[r2SCAN] AlB2-type TaB2 (P6/mmm): states at Fermi level with spin-orbit coupling = 0.31 per eV per atom, cohesive energy with spin-orbit coupling = 7.30 eV/atom; vs measured: cohesive energy 7.37 eV per atom (hexagonal, atomization energy from thermochemical data at 298 K)
[r2SCAN] cubic FeIr3 (Pm-3m): states at Fermi level with spin-orbit coupling = 0.93 per eV per atom, cohesive energy with spin-orbit coupling = 6.03 eV/atom
[r2SCAN] tetragonal LuU4O4S5 (I4/mmm): states at Fermi level with spin-orbit coupling = 0.36 per eV per atom
[r2SCAN] orthorhombic Ac3Au2 (Pnma): states at Fermi level with spin-orbit coupling = 0.82 per eV per atom
[r2SCAN] trigonal LiTiTe2 (P-3m1): states at Fermi level with spin-orbit coupling = 0.32 per eV per atom
[r²SCAN+rVV10] tetragonal AgCu2SbTe4 (I-42m): states at Fermi level with spin-orbit coupling = 0.13 per eV per atom
[r2SCAN] HfPtAl (P-62c): states at Fermi level with spin-orbit coupling = 0.40 per eV per atom, cohesive energy with spin-orbit coupling = 6.05 eV/atom
[r2SCAN] orthorhombic Li2HgPb5 (Cmcm): states at Fermi level with spin-orbit coupling = 0.41 per eV per atom
[r2SCAN] cubic Cr3Pt (Pm-3n): states at Fermi level with spin-orbit coupling = 0.62 per eV per atom, cohesive energy with spin-orbit coupling = 4.05 eV/atom
[r2SCAN] Li4TaO4 (I4/m): states at Fermi level with spin-orbit coupling = 0.03 per eV per atom, cohesive energy with spin-orbit coupling = 5.17 eV/atom
[r2SCAN] B2 NdTl: states at Fermi level with spin-orbit coupling = 0.61 per eV per atom
[r2SCAN] monoclinic Ba4Ir3O10 (P21/c): states at Fermi level with spin-orbit coupling = 0.36 per eV per atom
[r²SCAN+rVV10] Ag2HgGeTe4 (I-42m): states at Fermi level with spin-orbit coupling = 0.02 per eV per atom
[r2SCAN] cubic EuPt2 (Fd-3m): states at Fermi level with spin-orbit coupling = 1.24 per eV per atom
[r2SCAN] tetragonal ThRh2B2C (I4/mmm): states at Fermi level with spin-orbit coupling = 0.17 per eV per atom
[r²SCAN+U] BiFePtO6 (P-31c): states at Fermi level with spin-orbit coupling = 0.07 per eV per atom